RPBE gives the B–vacancy complex in Co in P63/mmc (ferromagnetic, B next to 12 Co) a shortest B-Co interatomic distance of 2.44 Å and a distance from B to the nearest ideal Co lattice site (vacant) of 0.00 Å.